crystal & space group & case & method & result & experiment \\
\hline
β-Ga2O3 & C2/m, no. 12 & point defect Hg_{Ga} (4-fold site), 25% Hg doping & DFT-PBEsol & a-axis lattice constant 12.58 Å; lattice constant b 3.052 Å; c lattice constant 6.026 Å; mean dopant–neighbour distance over the 4 closest atoms 2.161 Å; atomic volume change ΔΩ/Ω_0 7.428 % & - \\
Ag2O & - & thin (111)-oriented layer, slab thickness of about 8 Å & DFT (LDA) & a-axis lattice constant 6.561 Å; average nearest-neighbor distance 2.021 Å; thickness d from the bottommost to the topmost atom 6.677 Å & - \\
Al2CS & R3m & P substituting for C, under -3.6% of biaxial strain in the (0001) plane (on the ordered crystal's own axes), 1 in 7 & DFT-PBE & a-axis lattice constant 3.332 Å; c lattice constant 18.67 Å; mean dopant–neighbour distance over the 4 closest atoms 2.274 Å; atomic volume change ΔΩ/Ω_0 0.876 % & - \\
AlAsGaN & Pmm2, no. 25 & point defect Si_{N}, 1 in every 8 substituted & DFT-PBE & a-axis lattice constant 3.648 Å; lattice constant b 3.716 Å; c lattice constant 5.093 Å; mean dopant–neighbour distance over the 4 closest atoms 2.493 Å; atomic volume change ΔΩ/Ω_0 4.328 % & - \\
Mg2SSe2Zn & I-4m2, no. 119 & - & DFT-r2SCAN & a-axis lattice constant 4.070 Å; c lattice constant 17.29 Å & - \\
Hf5ZrN6 & C2/m & - & DFT-r2SCAN & a-axis lattice constant 13.95 Å; lattice constant b 3.194 Å; c lattice constant 6.411 Å; ρ_calc 12.76 g/cc; average nearest-neighbor distance 2.243 Å; β (conventional cell) 103.3 ° & - \\
Ga5AlN6 & Cm & P substituting for N (site 3 of 6), 1 in 18 & DFT-PBEsol & a-axis lattice constant 11.85 Å; lattice constant b 3.208 Å; c lattice constant 7.625 Å; mean dopant–neighbour distance over the 4 closest atoms 2.211 Å; atomic volume change ΔΩ/Ω_0 3.683 % & - \\
rock-salt NbC & Fm-3m & - & DFT-PBEsol & a-axis lattice constant 4.448 Å & a = 4.47 Å (fcc, 298 K) \\
A15 IrTi3 & - & point defect Ni_{Ir}, 1 in every 8 substituted & DFT-PBE & a-axis lattice constant 5.008 Å; mean dopant–neighbour distance over the 12 closest atoms 2.791 Å; atomic volume change ΔΩ/Ω_0 -0.471 % & - \\
1T-HfSe2 & P-3m1 & - & PBE+D3(BJ) & a-axis lattice constant 3.716 Å; c lattice constant 6.066 Å; ρ_calc 7.702 g/cc; average nearest-neighbor distance 2.669 Å; average interlayer spacing 6.066 Å & a = 3.748 Å (CdI2 type), density 7.46 g/cm³ \\
ThOSe & P4/nmm & - & DFT-r2SCAN & a-axis lattice constant 4.039 Å; c lattice constant 7.069 Å; ρ_calc 9.419 g/cc; average nearest-neighbor distance 2.647 Å; minimum nearest-neighbour distance 2.416 Å & a = 4.038, c = 7.03 Å (PbFCl type), density 9.49 g/cm³ (PbFCl type, X-ray density, X-ray diffraction) \\
Mo2NbW & Cmm2, no. 35 & - & DFT-PBE & a-axis lattice constant 3.192 Å; lattice constant b 4.529 Å; c lattice constant 9.063 Å; ρ_calc 11.88 g/cc; average nearest-neighbor distance 2.734 Å; minimum nearest-neighbour distance 2.718 Å & - \\